DFT results

We ran vdW-DF2 on LaNbO6Pb2 in C2/m and found that its calculated smallest direct gap is 2.011 eV.